{"compound": "gaseous MoOCl⁺", "system": "triplet, cation of: chlorooxomolybdenum", "method": "PBE0-D3(BJ)//ωB97X-D3(BJ)", "remark": "the singlet is spin-contaminated, so the true gap is probably about twice this", "ΔE_elec(singlet − triplet) [eV]": 0.30}
{"compound": "gaseous Rh(O2CH)", "system": "name: (formato)rhodium", "method": "ωB97M-V//ωB97X-D3(BJ)", "remark": "the singlet is spin-contaminated, so the true gap may differ much", "ΔE_elec(singlet − triplet) [eV]": 0.22}
{"compound": "gaseous MoCl4", "system": "name: molybdenum tetrachloride", "method": "B2GP-PLYP-D3(BJ)//ωB97X-D3(BJ)", "remark": "the singlet is spin-contaminated, so the true gap is probably about twice this", "ΔE_elec(singlet − triplet) [eV]": 0.36}
{"compound": "gaseous MoO(NH2)⁻", "system": "triplet, anion of: amidooxomolybdenum", "method": "B2GP-PLYP-D3(BJ)//ωB97X-D3(BJ)", "remark": "the singlet is spin-contaminated, so the true gap is probably about twice this; spin-contaminated", "ΔE_elec(singlet − triplet) [eV]": 0.23}
{"compound": "gaseous WCl5(OMe2)⁻", "system": "triplet, anion of: pentachloro(dimethyl ether)tungsten", "method": "r²SCAN-D4//ωB97X-D3(BJ)", "remark": "the singlet is spin-contaminated, so the true gap is probably about twice this", "ΔE_elec(singlet − triplet) [eV]": 0.33}
{"compound": "gaseous Ti(NEt2)2", "system": "name: bis(diethylamido)titanium", "method": "B2GP-PLYP-D3(BJ)//ωB97X-D3(BJ)", "remark": "the singlet is spin-contaminated, so the true gap is probably about twice this", "ΔE_elec(singlet − triplet) [eV]": 0.39}
{"compound": "gaseous Ge(CF3)⁻", "system": "triplet, anion of: (trifluoromethyl)germanium", "method": "PBE0-D3(BJ)//ωB97X-D3(BJ)", "remark": "the singlet is spin-contaminated, so the true gap is probably about twice this", "ΔE_elec(singlet − triplet) [eV]": 0.25}
{"compound": "gaseous Mo(NtBu)Me⁻", "system": "triplet, anion of: (tert-butylimido)(methyl)molybdenum", "method": "ωB97M-V//ωB97X-D3(BJ)", "remark": "the singlet is spin-contaminated, so the true gap is probably about twice this", "ΔE_elec(singlet − triplet) [eV]": 0.41}
{"compound": "gaseous TiCp(OMe)", "system": "name: (cyclopentadienyl)(methoxo)titanium", "method": "ωB97M-V//ωB97X-D3(BJ)", "remark": "the singlet is spin-contaminated, so the true gap is probably about twice this", "ΔE_elec(singlet − triplet) [eV]": 0.29}
{"compound": "gaseous TaEtCl3⁻", "system": "triplet, anion of: trichloro(ethyl)tantalum", "method": "B2GP-PLYP-D3(BJ)//ωB97X-D3(BJ)", "remark": "the singlet is spin-contaminated, so the true gap may differ much; a ground state's spin is unsure", "ΔE_elec(singlet − triplet) [eV]": 0.10}
{"compound": "gaseous WSF⁺", "system": "triplet, cation of: fluorosulfidotungsten", "method": "r²SCAN-D4//ωB97X-D3(BJ)", "remark": "the singlet is spin-contaminated, so the true gap is probably about twice this", "ΔE_elec(singlet − triplet) [eV]": 0.23}
{"compound": "gaseous MoOBr⁻", "system": "triplet, anion of: bromooxomolybdenum", "method": "ωB97M-V//ωB97X-D3(BJ)", "remark": "the singlet is spin-contaminated, so the true gap is probably about twice this; a ground state's spin is unsure", "ΔE_elec(singlet − triplet) [eV]": 0.35}